Calculated properties

amorphous indium-zinc oxide (1:5 In:Zn), O atom (bonded to 2 In and 2 Zn at 1.96 to 2.24 Å), defect-free, quenched sample 3 / r2SCAN (remark: such values missed their lab check; a learned potential made the glass) / ¹⁷O QCC (C_Q) 2.46 MHz / EFG asymmetry parameter η 0.33
Al3Ni2 [P-3m1, trigonal], molybdenum incorporated on the aluminum sublattice, the lowest of the inequivalent sites / r2SCAN / partial charge on molybdenum from Bader analysis 0.37 e / local magnetic moment on Mo 0 Bohr magnetons / relaxation volume 3.0 Å³ / minimum Mo-Ni distance 2.41 Å / minimum Mo-Al distance 2.77 Å
SiH2CH3 adsorbed on Co/Si-terminated CoSi(100) precovered with 4.3 PF3 per nm², 1.17 nm² cell / rev-vdW-DF2 (remark: this method missed its lab check on clean surfaces) / formation energy relative to CH4(g), SiH4(g) and H2(g) -0.54 eV / adsorption energy difference from the bare surface (positive if weaker) 0.49 eV
gaseous ScCl3(OMe2), name: trichloro(dimethyl ether)scandium / binary-encounter-Bethe (BEB) theory on G0W0 levels//ωB97X-D3(BJ) (remark: not checked against measurements) / k_ion (Maxwellian electrons, kBT = 2 eV) 4.2e-16 m³/s / k_ion (Maxwellian electrons, kBT = 3 eV) 4e-15 m³/s / k_ion (Maxwellian electrons, kBT = 5 eV) 2.8e-14 m³/s / k_ion (Maxwellian electrons, kBT = 10 eV) 1.5e-13 m³/s
gallium(III) phosphide [F-43m, cubic], Cu interstitial at the (111) coherent twin boundary, a rotation twin, charge +1 / HSE06 on r2SCAN geometries (VASP) (remark: not checked against measurements; uncertain by about 0.005 eV from the potential step across the fault) / minimum segregation energy over sites in the planar fault, for the side of the polar fault on which the defect has the lower energy, negative if bound to the fault -0.014 eV
hexagonal La2O3 [P-3m1], Sn on La's site, net spin 0 μB at charge +1 and 1 μB at charge 0, in a metastable form at charge 0 / HISS (remark: one charge is never the lowest (negative U); this method missed its lab check) / (+/0) thermodynamic transition level above the valence band edge 4.12 eV / (+/0) thermodynamic transition level below the conduction band edge 1.78 eV
a-SiO2 terminated by OH at an areal density of 4.1 nm⁻², loss peak (mostly the O-H stretch of hydrogen-bonded OH bonded to Si) in the infrared difference spectrum (after less before, reacting groups only, field normal to the surface, 20 cm-1 line width) of the step O-H* + O-MoCl4* → (O)2MoCl3* + HCl (earlier: MoCl5 binds at O-H and loses Cl as HCl), 1.5 nm² cell / r2SCAN+rVV10 (remark: such values missed their lab check in r2SCAN+rVV10; one small patch, and a learned potential made the glass; the product may have lower forms) / harmonic frequency 3585 1/cm
AlOs [Pm-3m, cubic], nickel impurity atoms dissolved, rich limits set by the pure elements or spontaneous vacancies, ignoring other compounds / r2SCAN (remark: this method missed its lab check; this route is in doubt) / equilibrium activation energy Q for diffusion via Os vacancies in the Os-rich limit, measured from its lowest-energy site 4.33 eV / equilibrium activation energy for diffusion by the Al vacancy mechanism, relative to its most stable site (Os-rich limit) 7.29 eV / equilibrium activation energy for diffusion by the Os vacancy mechanism, relative to its most stable site (Al-rich limit) 3.45 eV / equilibrium activation energy Q for diffusion via Al vacancies in the Al-rich limit, measured from its lowest-energy site 9.94 eV
regular O atom near the interface of SiO2 on 4H-SiC(1-100), 2.0 Å into the amorphous SiO2 from interface 1, total charge +1, reaction: among the atoms of H in a bond of the channel, a step that breaks C-H and forms O-H / r2SCAN (remark: one path at one site in one model; a more direct path may be much lower; not checked against measurements) / ETS − EIS 1.71 eV
interstitial In atom in densified a-SiO2, charge +1, Fermi level at mid-gap, mean over cells' lowest sites / r2SCAN+rVV10 on r2SCAN geometries (remark: not checked against measurements; the glass is a bond-switching model) / E_sol (ref. bulk In) 0.34 eV / solution energy (atomic In reference) -2.30 eV
NH-precovered Ru(0001) (7.9 NH per nm²) with adsorbed RuCl4, 1.02 nm² cell / rev-vdW-DF2 (remark: this method missed its lab check on clean surfaces) / adsorbate binding energy (negative = attractive) -4.76 eV
monoclinic HfO2 [P21/c], N on O's site next to Zr on Hf's site, charge +2, spin 1/2, on the O site with 3 Hf at a mean 2.08 Å, about C1 symmetry, nucleus: Hf with 7 O at 2.06 to 2.28 Å, 3.09 Å from the atom with the most spin / DD-PBE0 on HSE06 geometries (remark: the isotropic part lacks core polarization) / ¹⁷⁷Hf Fermi contact hyperfine interaction 17.4 MHz / ¹⁷⁷Hf anisotropic hyperfine parameter b (A∥ = a + 2b) 1.63 MHz
diniobium nitride [P-31m, trigonal], C at a vacancy trap on the Nb sublattice, C next to 5 Nb and 2 N / r2SCAN / partial charge on carbon from Bader analysis -1.56 e / carbon atomic volume V from Bader partitioning 11.8 Å³
bare Cu(111) surface, Si atom (bonded to 2 H and 2 N, and to 2 Cu of the surface) of intact adsorbed SiH2(NHtBu)2, coverage 0.67 per nm² / RPBE ΔSCF on r2SCAN+rVV10 geometries (remark: not checked against measurements) / core-level Si 2p3/2 binding-energy shift (relative to Si bonded to 2 H and 2 N in gaseous SiH2(NHtBu)2, after adding the adsorbate-free surface's work function) -0.69 eV
the gas-phase protolysis IrCl3 + HN(CH3)2 → Ir(N(CH3)2)Cl2 + HCl / CCSD(T)//ωB97X-D3(BJ) (remark: the same calculation in ωB97M-V missed its lab check on activation energies; strong spin-orbit coupling is left out; its basis overbinds saddles with such heavy atoms, so the barrier is probably too low) / activation enthalpy ΔH‡ at 298 K for the singlet pathway from isolated reactants -16.6 kJ/mol
gas-phase oxidative addition WCp2 + HCl → WHCp2Cl / transition-state theory with Eckart tunneling on r2SCAN-D4//ωB97X-D3(BJ) (remark: the same calculation in ωB97M-V missed its lab check on rates; needs a change of spin, so may be far slower; overstated, as the saddle lies below the reactants; may be far slower at low pressure; strong spin-orbit coupling is left out) / log10 of the high-pressure-limit rate constant (cm³ molecule⁻¹ s⁻¹) for the triplet pathway at 300 °C -9.8 / log10 of the high-pressure-limit rate constant (cm³ molecule⁻¹ s⁻¹) for the triplet pathway at 400 °C -10.1
H loss from Si2H6* to give SiH3SiH2* and H* on the Si-terminated (112) facet of tetragonal-phase WSi2 already carrying 16.9 F adatoms per nm², 1.24 nm² cell / harmonic transition-state theory on rev-vdW-DF2 (remark: this method missed its lab check on clean surfaces' barriers; the surface itself rearranges; the layer rearranges into a lower form than its reference; the layer has a lower arrangement that the search missed; counts from the reactant's rearranged layer; the top may be too high, as its layer is in a higher form than the reactant's; may include a further rebuilding of the surface) / log10 of the forward rate constant in s⁻¹ at 200 °C -5.0 / log10 of the forward rate constant in s⁻¹ at 300 °C -2.1 / log10 of the forward rate constant in s⁻¹ at 400 °C 0.0 / log10 of the backward rate constant in site⁻¹ s⁻¹ at 300 °C and unit coverages 3.1
clean Si(001)-2×1, reaction GeH3CH3(g) → GeH2CH3* + H* (dissociative adsorption) at neighbouring atoms of two dimers in one row (bare Si and bare Si), 2.36 nm² cell / RPBE//r2SCAN+rVV10 (remark: not checked against measurements) / adsorption energy before reaction (negative if bound) 0.01 eV
(100) ScF3 at the fivefold site, reaction Sc* + N2H4(g) → Sc(N2H4)* at a top Sc atom (originally bonded to 5 F), 1.62 nm² cell / rev-vdW-DF2//r2SCAN+rVV10 (remark: not checked against measurements; includes a rearrangement of the surface) / ΔE of ligand uptake -1.87 eV
gas-phase protolysis Rh(CH2CHCHCH2)Cp + PH3 → Rh(CH2CHCHCH2)(PH2) + CpH / transition-state theory with Eckart tunneling on PBE0-D3(BJ)//ωB97X-D3(BJ) (remark: the same calculation in ωB97M-V missed its lab check on rates) / log10 k at 100 °C (high-pressure limit, k in cm³ molecule⁻¹ s⁻¹) -30.3 / log10 k at 200 °C (high-pressure limit, k in cm³ molecule⁻¹ s⁻¹) -25.6 / log10 k at 300 °C (high-pressure limit, k in cm³ molecule⁻¹ s⁻¹) -23.1 / log10 k at 400 °C (high-pressure limit, k in cm³ molecule⁻¹ s⁻¹) -21.6
surface reaction SiCl4_ad → SiCl3_ad + Cl_ad on Si-terminated Mo3Si(110) in the presence of 8.9 coadsorbed O per nm², 1.35 nm² cell / optB88-vdW//rev-vdW-DF2 (remark: the same calculation in rev-vdW-DF2 missed its lab check on clean surfaces' barriers; the layer has a lower arrangement that the search missed; the layer rearranges into a higher form than its reference, and a lower one may exist; the clean surface's value is doubtful) / change in transition-state energy from the clean surface, with both energies relative to the gas 0.90 eV
gaseous Zn(CF3), name: (trifluoromethyl)zinc / binary-encounter-Bethe (BEB) theory on G0W0 levels//ωB97X-D3(BJ) (remark: this method missed its lab check) / peak value of the total electron ionisation cross-section Q_ion 8.47 Å²
amorphous gallium-zinc oxide (1:5 Ga:Zn), O atom (neighbours Zn at 1.90 Å (which has 4 O), Zn at 1.94 Å (3 O), Zn at 2.01 Å (4 O), Zn at 2.06 Å (3 O); 2.82 Å from the defect) at an O vacancy (charge 0; the missing O was bonded to 4 Zn; nearest metals Zn at 1.5 Å, Zn at 1.7 Å, Zn at 2.0 Å, Zn at 2.1 Å and Zn at 2.8 Å), 1 eV broadening, energy scale calibrated to ZnO's measured peak / r2SCAN with half a core hole (remark: such values missed their lab check; a learned potential made the glass) / O K-edge absorption onset at a cross section of 0.25 Mb 531.27 eV / O K-edge XAS centroid (528–548 eV) 538.82 eV / E_peak (O K-edge XAS, peak 1 of 3) 537.1 eV / O K-edge photoabsorption peak location (no. 2 of 3) 542.8 eV / energy of the 3rd of 3 absorption maxima at the oxygen K edge 545.1 eV
cerium(IV) oxide [Fm-3m, cubic], fluorite-type structure, in shear on (001) along [100], other stresses relaxed / RPBE / Cauchy shear stress at 21% shear strain 7.92 GPa / Cauchy shear stress at 24.5% shear strain 8.93 GPa
InAlP2:Se (space group P-4m2) with Se substituting 1.56% of P, [Se_P] = 3.4×10²⁰ cm⁻³, ordered alloy, periodic array of neutral dopants, at the undoped r2SCAN lattice, no spin-orbit coupling / TASK on r2SCAN geometries (remark: not checked against measurements) / EC at 0.21 of ΓZ minus E_CBM (undoped host) 0.109 eV / change on doping in the energy of the conduction valley at 0.21 of the way from Γ to Z relative to the band edge 0.004 eV / conduction valley energy at R relative to the CB edge, undoped host 0.103 eV / change on doping in the energy of the conduction valley at R relative to the band edge 0.008 eV
tetragonal strontium titanium oxide [I4/mcm, tetragonal], ruthenium incorporated on the titanium sublattice, net spin 2 μB at charge 0 and 1 μB at charge -1 / HISS + one-dimensional multiphonon theory with HSE06 coupling (remark: the carrier changes its orbital on the way; depends on the cell's size; may include a distortion of the host itself; from an extrapolated curve; other routes probably dominate; such values missed their lab check badly, and real capture can be far faster) / direct multiphonon hole capture cross-section at room temperature, charge state -1 4.2e-22 cm²
a shorted capacitor of polar (Pca21) Hf0.5Zr0.5O2 (001) between Ti-ended TiN(111) electrodes, 8 cation planes thick, ordered alloy, rock-salt TiN strained to fit the film, abrupt single-domain model, polarization counted from cubic fluorite, with Hf in place of all the outermost cations at its top interface, polarized away from the top interface / RPBE on r2SCAN+rVV10 geometries (remark: not checked against measurements; the film became distorted at an interface) / out-of-plane E-field in the film (negative if depolarizing) -2.3 MV/cm
gas-phase protolysis Pt(CH3)3Cp + HBr → Pt(CH3)2CpBr + CH4 / r2SCAN-D4//ωB97X-D3(BJ) (remark: the same calculation in ωB97M-V missed its lab check on transition metals' reaction enthalpies) / ΔHr(T = 298 K) -97.9 kJ/mol
amorphous Si2N2O terminated with 1.7 NH2, 3.4 OH and 3.4 NH per nm², F atom (bonded to W; one of 6 alike) of intact adsorbed WF6, coverage 0.85 per nm² / r2SCAN ΔSCF on r2SCAN+rVV10 geometries (remark: its lab check passed, but had no case like this; one small patch, and a learned potential made the glass; the surface is metastable, as it has a lower form; a bond of the surface opens; less sure, as electrons probably drifted into a level that the hole pulls down) / EB(F 1s) (adsorbate-free surface E_vac = 0, calibrated to one experimental line) 689.53 eV
SiHBr2(ads) → SiBr2(ads) + H(ads) on the W(110) surface / harmonic transition-state theory on optB88-vdW//rev-vdW-DF2 (remark: the same calculation in rev-vdW-DF2 missed its lab check on barriers; a reactant or product has no intact minimum; further bonds break past the saddle) / log10 of the forward rate constant in s⁻¹ at 200 °C 12.5 / log10 of the forward rate constant in s⁻¹ at 300 °C 12.7 / log10 of the forward rate constant in s⁻¹ at 400 °C 12.8
tantalum interfacial diffusion at the coincidence-lattice interface of Ru(0001) against N-terminated TiN(111), matched at 16:13 surface cells, rotated by 13.9°, TiN strained by 0.3% and 0.3% / RPBE (remark: the same calculation in r2SCAN missed its lab check; an idealized interface) / energy penalty for substitutional occupancy by Ta relative to its most stable state there 0.00 eV / energy of the Ta_Ru–v_Ru pair above the most favourable Ta configuration there 0.76 eV
reaction Al(CH3CH(CH2)CH3)2(MeCp)* → Al(CH3CH(CH2)CH3)2* + (MeCp)* on Al-terminated D023-ZrAl3(110) / harmonic transition-state theory on optB88-vdW//rev-vdW-DF2 (remark: the same calculation in rev-vdW-DF2 missed its lab check on barriers) / log10 of the forward rate constant in s⁻¹ at 200 °C 12.3 / log10 of the forward rate constant in s⁻¹ at 300 °C 12.6 / log10 of the forward rate constant in s⁻¹ at 400 °C 12.8 / log10 of the backward rate constant in site⁻¹ s⁻¹ at 300 °C and unit coverages 5.5 / reactive sticking coefficient at 300 °C (log10) 0.0